First-principles data

## α-Ti in P6_3/mmc
r2SCAN results
lowest ω_opt(Γ) (< 0 if imaginary): 147.1 cm-1

## intermetallic ScCdAu4 in F-43m
MACE-MPA-0 (machine-learned potential) results
Hill shear modulus: 21.98 GPa
Young's modulus E in the Hill approximation: 61.42 GPa
C11: 112.9 GPa
C12: 92.92 GPa
C44: 36.96 GPa
VRH Poisson's ratio: 0.397

## Mo2RhC in P63/mmc
PBEsol results
C33: 475.4 GPa
C44: 103.4 GPa
VRH Poisson's ratio: 0.314
polycrystalline P-wave velocity: 6.613 km s⁻¹
transverse acoustic velocity v_T in polycrystalline form: 3.442 km s⁻¹
Debye temperature from elastic constants: 491.3 K

## MgPt3S8 (magnesium platinum sulfide) in R-3m
PBEsol results
calculated bandgap: 0.00 eV

## akimotoite (MgSiO3) in R-3, +4.5% uniaxial strain along [0001]
PBEsol+D3(BJ) results
calculated E_g (direct): 5.782 eV
lab value: unstrained MgSiO3 (enstatite, Pbca): band gap 8.8 eV (300 K, normal-incidence specular reflectance)

## BC4CuN4 in P-43m, -2.4% equibiaxial strain in (111)
r2SCAN results
remark: without LO-TO splitting
highest optical phonon frequency at Γ: 2322 cm-1

## intermetallic Lu2Mn3NiSn4 in C222
PBEsol+DMFT results
largest local d moment surviving at long times in the paramagnet: 3.123 μB
highest instantaneous on-site magnetic moment of the d electrons: 3.350 μB

## Tl2SrPbBr6 in R3
SevenNet-l3i5 (machine-learned potential) results
atomic volume: 40.6 Å^3/atom

## FrCdCl3 (francium cadmium chloride) in Pm-3m, sheared by +2.25% between the [110] and [001] axes
SG4 results
static k value: 11.7

## Pb3CdS4 (lead cadmium sulfide) in Pmmm
PBEsol results
atomic volume: 24.2 Å^3/atom

## CsK3Cl4 (cesium potassium chloride) in Cmmm
HLE17 results
m_e*: 0.52 mₑ

## Al2GaInN3Sb in Pm, at the lattice parameters of InGaAl2N3As
PBEsol results
lowest ω_opt(Γ) (< 0 if imaginary): 20.05 cm-1